Computed values

crystal & case & method & remark & result \\
\hline
Si3Ge (P-4m2) doped with arsenic to 3.8×10²⁰ cm⁻³ (3.12% of the germanium sites) & ordered alloy supercell, periodic charge-neutral doping, pristine r2SCAN lattice constants, SOC not included & TASK on r2SCAN geometries & not checked against measurements & band velocity relative to the undoped band's (corrected for the array's band folding, at the Fermi surface) 1.01; spectral weight kept by the unfolded band (at the Fermi surface) 90 %; share of the band on As (at the Fermi surface) 5.0 %; share of the band on the replaced atom before doping (at the Fermi surface) 1.3 % \\
Si3Ge (P-4m2) doped with arsenic to 7.5×10²⁰ cm⁻³ (6.25% of the germanium sites) & ordered alloy supercell, periodic charge-neutral doping, pristine r2SCAN lattice constants, SOC not included & HSE06 on r2SCAN geometries & not checked against measurements & band velocity relative to the undoped band's (corrected for the array's band folding, at the Fermi surface) 1; spectral weight kept by the unfolded band (at the Fermi surface) 94 %; share of the band on As (at the Fermi surface) 4.4 %; share of the band on the replaced atom before doping (at the Fermi surface) 1.7 % \\
SnO2 (space group P42/mnm) with 3.12% of the Sn atoms replaced by Hf (8.6×10²⁰ cm⁻³) & periodically repeated neutral dopants, lattice constants fixed at the undoped r2SCAN values, no SOC & TASK on r2SCAN geometries & not checked against measurements & band velocity relative to the undoped band's (corrected for the array's band folding, conduction band, at the level that one electron per dopant would reach) 0.98; spectral weight kept by the unfolded band (conduction band, at the level that one electron per dopant would reach) 97 %; share of the band on Hf (conduction band, at the level that one electron per dopant would reach) 0.4 %; share of the band on the replaced atom before doping (conduction band, at the level that one electron per dopant would reach) 1.7 % \\
GaN:Ge (P6₃mc) with [Ge] = 9.2×10²⁰ cm⁻³ (2.08% of N sites) & periodically repeated neutral dopants, lattice constants fixed at the undoped r2SCAN values, no SOC & LAK on r2SCAN geometries & not checked against measurements & band velocity relative to the undoped band's (corrected for the array's band folding, valence band, at the level that one hole per dopant would reach) 0.92; spectral weight kept by the unfolded band (valence band, at the level that one hole per dopant would reach) 75 %; share of the band on Ge (valence band, at the level that one hole per dopant would reach) 0.7 %; share of the band on the replaced atom before doping (valence band, at the level that one hole per dopant would reach) 1.6 % \\
F-43m 3C-SiC with Sn impurities filling 6.25% of the Si sites (N_Sn = 3.0×10²¹ cm⁻³) & periodically repeated neutral dopants, lattice constants fixed at the undoped r2SCAN values, no SOC & r2SCAN meta-GGA & not checked against measurements & band velocity relative to the undoped band's (corrected for the array's band folding, conduction band, at the level that one electron per dopant would reach) 0.99; spectral weight kept by the unfolded band (conduction band, at the level that one electron per dopant would reach) 97 %; share of the band on Sn (conduction band, at the level that one electron per dopant would reach) 7.7 %; share of the band on the replaced atom before doping (conduction band, at the level that one electron per dopant would reach) 4.7 % \\
crystalline germanium (Fd-3m) with 2.0×10²⁰ cm⁻³ of phosphorus impurities occupying 0.463% of the lattice sites & periodic dopants in charge state q = 0, undoped lattice parameters from r2SCAN, w/o SOC, CB edge taken as Ec(L) & LAK on r2SCAN geometries & not checked against measurements & band velocity relative to the undoped band's (corrected for the array's band folding, at the Fermi surface) 0.97; spectral weight kept by the unfolded band (at the Fermi surface) 92 %; share of the band on P (at the Fermi surface) 2.2 %; share of the band on the replaced atom before doping (at the Fermi surface) 0.5 % \\
SiGe (F-43m) with C replacing 3.12% of the Si atoms (7.3×10²⁰ cm⁻³) & ordered alloy supercell, periodic charge-neutral doping, pristine r2SCAN lattice constants, SOC not included & TASK on r2SCAN geometries & not checked against measurements & band velocity relative to the undoped band's (corrected for the array's band folding, conduction band, at the level that one electron per dopant would reach) 0.85; spectral weight kept by the unfolded band (conduction band, at the level that one electron per dopant would reach) 66 %; share of the band on C (conduction band, at the level that one electron per dopant would reach) 6.1 %; share of the band on the replaced atom before doping (conduction band, at the level that one electron per dopant would reach) 1.5 % \\
Ge (Fd-3m) with B on 3.12% of the Ge sites (1.4×10²¹ cm⁻³) & periodic array of neutral dopants, at the undoped r2SCAN lattice, no spin-orbit coupling, conduction band edge taken at L & r2SCAN meta-GGA & not checked against measurements & band velocity relative to the undoped band's (corrected for the array's band folding, at the Fermi surface) 0.98; spectral weight kept by the unfolded band (at the Fermi surface) 98 %; share of the band on B (at the Fermi surface) 2.3 %; share of the band on the replaced atom before doping (at the Fermi surface) 3.1 % \\
β-Ga2O3 (C2/m) with Nb on 4.17% of the Ga sites (1.6×10²¹ cm⁻³) & periodic array of neutral dopants, site beside 6 O, at the undoped r2SCAN lattice, site symmetry m, no spin-orbit coupling & LAK on r2SCAN geometries & not checked against measurements; dopant states pin the Fermi level, so the carrier count is an estimate & band velocity relative to the undoped band's (corrected for the array's band folding, conduction band, at the level that 0.5 electrons per dopant would reach) 0.97; spectral weight kept by the unfolded band (conduction band, at the level that 0.5 electrons per dopant would reach) 94 %; share of the band on Nb (conduction band, at the level that 0.5 electrons per dopant would reach) 1.9 %; share of the band on the replaced atom before doping (conduction band, at the level that 0.5 electrons per dopant would reach) 2.2 % \\
SnO2 (P42/mnm) heavily doped with Si to 1.1×10²¹ cm⁻³ (4.17% substitution of Sn) & periodically repeated neutral dopants, lattice constants fixed at the undoped r2SCAN values, no SOC & TASK on r2SCAN geometries & not checked against measurements & band velocity relative to the undoped band's (corrected for the array's band folding, conduction band, at the level that one electron per dopant would reach) 0.99; spectral weight kept by the unfolded band (conduction band, at the level that one electron per dopant would reach) 98 %; share of the band on Si (conduction band, at the level that one electron per dopant would reach) 0.8 %; share of the band on the replaced atom before doping (conduction band, at the level that one electron per dopant would reach) 2.3 % \\
InP (F-43m) with Ge on 3.12% of the In sites (6.1×10²⁰ cm⁻³) & periodic array of neutral dopants, at the undoped r2SCAN+rVV10 lattice, no spin-orbit coupling & r2SCAN meta-GGA & not checked against measurements; its carriers are neither clearly free nor bound & band velocity relative to the undoped band's (corrected for the array's band folding, conduction band, at the level that one electron per dopant would reach) 0.95; spectral weight kept by the unfolded band (conduction band, at the level that one electron per dopant would reach) 87 %; share of the band on Ge (conduction band, at the level that one electron per dopant would reach) 4.4 %; share of the band on the replaced atom before doping (conduction band, at the level that one electron per dopant would reach) 1.9 % \\
InGaZnO4 (space group R3m) doped with 1.4×10²¹ cm⁻³ Ca on 11.1% of the Zn sites & ordered uncharged dopants in a crystal with separate gallium and zinc layers, r2SCAN-optimized lattice of the undoped material, spin-orbit effects ignored & LAK on r2SCAN geometries & not checked against measurements & band velocity relative to the undoped band's (corrected for the array's band folding, conduction band, at the level that one electron per dopant would reach) 0.99; spectral weight kept by the unfolded band (conduction band, at the level that one electron per dopant would reach) 97 %; share of the band on Ca (conduction band, at the level that one electron per dopant would reach) 0.3 %; share of the band on the replaced atom before doping (conduction band, at the level that one electron per dopant would reach) 0.9 % \\
InP (F-43m) with Cd replacing 3.12% of the In atoms (6.1×10²⁰ cm⁻³) & neutral dopants in a periodic supercell, lattice constants fixed at the undoped r2SCAN+rVV10 values, without SOC & HSE06 on r2SCAN geometries & not checked against measurements & band velocity relative to the undoped band's (corrected for the array's band folding, at the Fermi surface) 1; spectral weight kept by the unfolded band (at the Fermi surface) 94 %; share of the band on Cd (at the Fermi surface) 2.5 %; share of the band on the replaced atom before doping (at the Fermi surface) 0.8 % \\
P63mc 4H-SiC with 6.25% Ga occupancy of the Si sublattice (3.0×10²¹ cm⁻³) & ordered array of neutral impurities on hexagonal (h) sites, 4 nearest-neighbor C, pure host's r2SCAN lattice, local symmetry 3m, spin-orbit coupling neglected & TASK on r2SCAN geometries & not checked against measurements; another form is close in energy, and other methods may prefer it; its carriers are neither clearly free nor bound & band velocity relative to the undoped band's (corrected for the array's band folding, valence band, at the level that one hole per dopant would reach) 0.88; spectral weight kept by the unfolded band (valence band, at the level that one hole per dopant would reach) 59 %; share of the band on Ga (valence band, at the level that one hole per dopant would reach) 13 %; share of the band on the replaced atom before doping (valence band, at the level that one hole per dopant would reach) 1.7 % \\
InAs (F-43m) with Bi on 1.56% of the As sites (2.8×10²⁰ cm⁻³) & periodic array of neutral dopants, at the undoped r2SCAN+rVV10 lattice, no spin-orbit coupling & r2SCAN meta-GGA & not checked against measurements & band velocity relative to the undoped band's (corrected for the array's band folding, conduction band, at the level that one electron per dopant would reach) 1; spectral weight kept by the unfolded band (conduction band, at the level that one electron per dopant would reach) 99 %; share of the band on Bi (conduction band, at the level that one electron per dopant would reach) 0.4 %; share of the band on the replaced atom before doping (conduction band, at the level that one electron per dopant would reach) 0.6 % \\
Si3Ge (P-4m2) with In on 0.694% of the Si sites (2.5×10²⁰ cm⁻³) & ordered alloy, periodic array of neutral dopants, site beside 2 Si and 2 Ge, at the undoped r2SCAN lattice, site symmetry mm2, no spin-orbit coupling & TASK on r2SCAN geometries & not checked against measurements; another form is close in energy, and other methods may prefer it & band velocity relative to the undoped band's (corrected for the array's band folding, at the Fermi surface) 0.95; spectral weight kept by the unfolded band (at the Fermi surface) 84 %; share of the band on In (at the Fermi surface) 4.0 %; share of the band on the replaced atom before doping (at the Fermi surface) 0.5 % \\
F-43m 3C-SiC with N impurities filling 3.7% of the C sites (N_N = 1.8×10²¹ cm⁻³) & periodically repeated neutral dopants, lattice constants fixed at the undoped r2SCAN values, no SOC & TASK on r2SCAN geometries & not checked against measurements & band velocity relative to the undoped band's (corrected for the array's band folding, at the Fermi surface) 0.99; spectral weight kept by the unfolded band (at the Fermi surface) 96 %; share of the band on N (at the Fermi surface) 2.6 %; share of the band on the replaced atom before doping (at the Fermi surface) 1.1 % \\
InGaZnO4 (R3m) with Tl on 25% of the Ga sites (3.1×10²¹ cm⁻³) & crystal with Ga and Zn in separate layers, periodic array of neutral dopants, at the undoped r2SCAN lattice, no spin-orbit coupling & r2SCAN meta-GGA & not checked against measurements & band velocity relative to the undoped band's (corrected for the array's band folding, conduction band, at the level that one electron per dopant would reach) 0.89; spectral weight kept by the unfolded band (conduction band, at the level that one electron per dopant would reach) 71 %; share of the band on Tl (conduction band, at the level that one electron per dopant would reach) 25 %; share of the band on the replaced atom before doping (conduction band, at the level that one electron per dopant would reach) 4.3 % \\
SiGe (F-43m) with B on 0.926% of the Si sites (2.2×10²⁰ cm⁻³) & ordered alloy, periodic array of neutral dopants, at the undoped r2SCAN lattice, no spin-orbit coupling & LAK on r2SCAN geometries & not checked against measurements & band velocity relative to the undoped band's (corrected for the array's band folding, at the Fermi surface) 1; spectral weight kept by the unfolded band (at the Fermi surface) 99 %; share of the band on B (at the Fermi surface) 0.8 %; share of the band on the replaced atom before doping (at the Fermi surface) 0.4 % \\
SnO2 (P42/mnm) with Ge on 3.12% of the Sn sites (8.6×10²⁰ cm⁻³) & periodic array of neutral dopants, at the undoped r2SCAN lattice, no spin-orbit coupling & r2SCAN meta-GGA & not checked against measurements & band velocity relative to the undoped band's (corrected for the array's band folding, conduction band, at the level that one electron per dopant would reach) 1; spectral weight kept by the unfolded band (conduction band, at the level that one electron per dopant would reach) 99 %; share of the band on Ge (conduction band, at the level that one electron per dopant would reach) 2.0 %; share of the band on the replaced atom before doping (conduction band, at the level that one electron per dopant would reach) 1.7 % \\
InP (F-43m) with Ge on 6.25% of the P sites (1.2×10²¹ cm⁻³) & periodic array of neutral dopants, at the undoped r2SCAN+rVV10 lattice, no spin-orbit coupling & HSE06 on r2SCAN geometries & not checked against measurements; the mass is rough, as the band is strongly mixed & band velocity relative to the undoped band's (corrected for the array's band folding, at the Fermi surface) 1.05 \\
3C-SiC (F-43m) at a substitutional P doping level of 4.5×10²⁰/cm³ (0.926% of C sites) & periodically repeated neutral dopants, lattice constants fixed at the undoped r2SCAN values, no SOC & r2SCAN meta-GGA & not checked against measurements & band velocity relative to the undoped band's (corrected for the array's band folding, at the Fermi surface) 1; spectral weight kept by the unfolded band (at the Fermi surface) 95 %; share of the band on P (at the Fermi surface) 1.4 %; share of the band on the replaced atom before doping (at the Fermi surface) 0.3 % \\
S-site-doped 2H-WS2 (P63/mmc) with an atomic ratio N/(S + N) of 1.56% (5.7×10²⁰ cm⁻³) & layered crystal in bulk form, neutral dopant superlattice, r2SCAN+rVV10 cell parameters of the undoped host, SOC excluded & r2SCAN on r2SCAN+rVV10 geometries & not checked against measurements; the mass is rough, as the band is strongly mixed & band velocity relative to the undoped band's (corrected for the array's band folding, at the Fermi surface) 0.83 \\
Si (Fd-3m) with Pb on 1.56% of the Si sites (7.7×10²⁰ cm⁻³) & periodic array of neutral dopants, at the undoped r2SCAN lattice, no spin-orbit coupling & r2SCAN meta-GGA & not checked against measurements & band velocity relative to the undoped band's (corrected for the array's band folding, conduction band, at the level that one electron per dopant would reach) 1; spectral weight kept by the unfolded band (conduction band, at the level that one electron per dopant would reach) 94 %; share of the band on Pb (conduction band, at the level that one electron per dopant would reach) 2.6 %; share of the band on the replaced atom before doping (conduction band, at the level that one electron per dopant would reach) 1.6 % \\